Simulation summary

When B2 IrLu (r2SCAN structure) is calculated with HSE06, the mean Fermi velocity is 8.76 ×10⁵ m/s. We ran harmonic transition-state theory on RPBE//rev-vdW-DF2 on the surface reaction TiI4(ads) + AlH2(ads) → AlH2I(ads) + TiI3(ads) on Al-terminated Al3Ti(110) and found that its log10 of the forward rate constant in s⁻¹ (200 °C, per site at unit coverages) is 9.5, its log10 of the forward rate constant in s⁻¹ (300 °C, per site at unit coverages) is 10.1, its log10 of the forward rate constant in s⁻¹ (400 °C, per site at unit coverages) is 10.5 and its log10 of the backward rate constant in s⁻¹ (300 °C, per site at unit coverages) is 6.7. We ran B3LYP-D4/C-PCM with no outer waters on [Ti(C2H3O3)(OH)3(H2O)] dissolved in water (distorted octahedral, singlet, ligand bound by 1 alcohol OH and 1 carboxyl O, protonated at coordinated alcohol O; ligand, in any protonation state: glycolate) and found that its highest harmonic wavenumber is 3828 cm-1. We ran PW6B95-D3(BJ)//ωB97X-D3(BJ) on Rh(acac)(cod) + SiH4 → RhH(SiH3)(acac)(cod) (oxidative addition, gas phase) (acac: acetylacetonate, cod: 1,5-cyclooctadiene) (remark: the same calculation in ωB97M-V missed its lab check on activation energies) and found that its activation enthalpy at 298 K (from separated reactants, singlet path) is 31.5 kJ/mol.